fergusonite LuNbO₄, P_O (4-fold site), x_P = 3.12% / r²SCAN+D3(BJ)-ATM / net magnetic moment of the simulation cell (spin only): 1 μB / largest local spin magnetic moment μ_spin: 0.408 μB
trigonal Mo₄SSe₅Te₂ (#156), neutral V_Mo (site 4 of 4), simulation box of 36 atoms / r²SCAN+D3(BJ) (remark: doubtful) / net magnetic moment of the simulation cell (spin only): 0.259 μB / largest local spin magnetic moment μ_spin: 0.053 μB
trigonal F₆Na₂Zr (#162), neutral Zr_Na, simulation box of 27 atoms / DFT-PBEsol / net magnetic moment of the simulation cell (spin only): 3 μB / largest local spin magnetic moment μ_spin: 0.899 μB
RbCuCl3 (I4/mmm), neutral O interstitial, 30-atom cell / optPBE-vdW / net magnetic moment of the simulation cell (spin only): 0.049 μB / largest local spin magnetic moment μ_spin: 0.062 μB
Na2MnP2O7 (P-1), Cd substituting for Na (5-fold site), 1 in 8 / DFT (LDA) (remark: doubtful: the moment doesn't fit the electron count, so bands are partly filled on this k-mesh) / net magnetic moment of the simulation cell (spin only): 20.05 μB / largest local spin magnetic moment μ_spin: 4.828 μB
rhombohedral AuIN₂Sr₄ (#166), Te_I, 1-in-4 replacement / AM05 (remark: doubtful: the moment doesn't fit the electron count, so bands are partly filled on this k-mesh) / net magnetic moment of the simulation cell (spin only): 0.556 μB / largest local spin magnetic moment μ_spin: 0.095 μB
corundum-type O₃V₂ (#167), Mn_V, x_Mn = 6.25% / DFT-HSE06 / net magnetic moment of the simulation cell (spin only): 34 μB / largest local spin magnetic moment μ_spin: 4.382 μB
Ni2SiO4 (Fd-3m), Li substituting for Si, 1 in 4 / DFT-r2SCAN / net magnetic moment of the simulation cell (spin only): 13 μB / largest local spin magnetic moment μ_spin: 1.603 μB
monoclinic B₂Li₃O₆Sc (#14), Si_B, 1-in-8 replacement / DFT-PBEsol / net magnetic moment of the simulation cell (spin only): 1 μB / largest local spin magnetic moment μ_spin: 0.203 μB
rhombohedral Ba₂BiO₆Sb (#148), Zn_Bi, 1-in-4 replacement / HSEsol (remark: doubtful) / net magnetic moment of the simulation cell (spin only): 0.250 μB / largest local spin magnetic moment μ_spin: 0.017 μB
orthorhombic BaO₃Si, vanadium incorporated on the silicon sublattice, 1-in-8 replacement / r²SCAN+rVV10 / net magnetic moment of the simulation cell (spin only): 1 μB / largest local spin magnetic moment μ_spin: 0.769 μB
tetragonal Nb₄Pt₅Sn₅ (#82), neutral Nb_Sn (4-fold site), simulation box of 28 atoms / DFT-PBEsol / net magnetic moment of the simulation cell (spin only): 0.991 μB / largest local spin magnetic moment μ_spin: 0.297 μB
rhombohedral Br₂Sr₂Te (#166), neutral Hᵢ, simulation box of 35 atoms / r²SCAN+D4 / net magnetic moment of the simulation cell (spin only): 1 μB / largest local spin magnetic moment μ_spin: 0.341 μB
trigonal HfPtS₂Se₂ (#164), Br_Se, 1-in-8 replacement / DFT (LDA) (remark: doubtful) / net magnetic moment of the simulation cell (spin only): 0.000 μB / largest local spin magnetic moment μ_spin: 0.000 μB
Ba2WO5 (Pnma), Pd substituting for W, 1 in 4 / DFT-r2SCAN / net magnetic moment of the simulation cell (spin only): 2 μB / largest local spin magnetic moment μ_spin: 0.481 μB
tetragonal Al₃N₈Sc₅ (#99), neutral V_Sc (site 1 of 4), simulation box of 32 atoms / DFT-PBEsol (remark: doubtful) / net magnetic moment of the simulation cell (spin only): 0.317 μB / largest local spin magnetic moment μ_spin: 0.050 μB
orthorhombic GeO₄Ti (#26), neutral V_Ti, simulation box of 24 atoms / PBEsol+SOC / net magnetic moment of the simulation cell (spin only): 2 μB / largest local spin magnetic moment μ_spin: 0.569 μB / maximum magnitude of the site-projected orbital moment: 0.006 μB
cubic AlSb, Pt_Al, 1-in-27 replacement / DFT (LDA) (remark: doubtful) / net magnetic moment of the simulation cell (spin only): 0.000 μB / largest local spin magnetic moment μ_spin: 0.000 μB
trigonal Al₂GaP₃ (#156), neutral Al_P (site 2 of 6), simulation box of 48 atoms / OFR2 (remark: doubtful) / net magnetic moment of the simulation cell (spin only): 0.222 μB / largest local spin magnetic moment μ_spin: 0.029 μB
rock-salt PbTe, vanadium incorporated on the lead sublattice, 1-in-16 replacement / DFT-r2SCAN / net magnetic moment of the simulation cell (spin only): 3 μB / largest local spin magnetic moment μ_spin: 2.837 μB
Sr2GdRuO6 (P21/c), neutral O interstitial, 40-atom cell / DFT-r2SCAN (remark: not the ground state) / net magnetic moment of the simulation cell (spin only): 40 μB / largest local spin magnetic moment μ_spin: 6.903 μB
BaTi5O11 (P21/c), neutral Ba vacancy, 68-atom cell / DFT (LDA) (remark: doubtful: a missing or small moment may come from starting with too little spin, or none) / net magnetic moment of the simulation cell (spin only): 0.000 μB / largest local spin magnetic moment μ_spin: 0.000 μB
scheelite LuO₄V, Ge_O, 1-in-16 replacement / SCAN / net magnetic moment of the simulation cell (spin only): 2 μB
monoclinic CdHg₂S₂Se (#5), Sb_Se, 1-in-4 replacement / rVV10 (remark: doubtful) / net magnetic moment of the simulation cell (spin only): 0.108 μB / largest local spin magnetic moment μ_spin: 0.030 μB
rhombohedral O₄V₂Zn (#160), neutral Vac_O (site 2 of 4), simulation box of 28 atoms / GAM / net magnetic moment of the simulation cell (spin only): 16 μB / largest local spin magnetic moment μ_spin: 2.045 μB
triclinic MgPb₇Se₈ (#2), neutral Pb_Se (site 3 of 4), simulation box of 32 atoms / r²SCAN+rVV10 / net magnetic moment of the simulation cell (spin only): 2 μB / largest local spin magnetic moment μ_spin: 0.445 μB
monoclinic FeKO₆Ti₂ (#15), S_O (site 3 of 3), 1-in-24 replacement / LDA+U (remark: not the ground state) / net magnetic moment of the simulation cell (spin only): 20 μB / largest local spin magnetic moment μ_spin: 4.086 μB
zinc-blende MgTe, Ge_Te, 1-in-16 replacement / RS-DDH / net magnetic moment of the simulation cell (spin only): 2 μB / largest local spin magnetic moment μ_spin: 0.554 μB
monoclinic BeP₂ (#15), Pb_P (site 1 of 5), 1-in-16 replacement / DFT-PBEsol (remark: doubtful) / net magnetic moment of the simulation cell (spin only): 0.091 μB / largest local spin magnetic moment μ_spin: 0.010 μB
3R-CuInO₂, Au_In, 1-in-7 replacement / mBJ / net magnetic moment of the simulation cell (spin only): 2 μB / largest local spin magnetic moment μ_spin: 0.710 μB
monoclinic Al₂InN₇Sc₄ (#8), neutral V_Sc (site 4 of 4), simulation box of 42 atoms / DFT-PBEsol (remark: doubtful) / net magnetic moment of the simulation cell (spin only): 0.477 μB / largest local spin magnetic moment μ_spin: 0.088 μB
monoclinic Rb₂Se₂Te (#9), neutral V_Te, simulation box of 30 atoms / DFT-PBEsol / net magnetic moment of the simulation cell (spin only): 0.001 μB / largest local spin magnetic moment μ_spin: 0.116 μB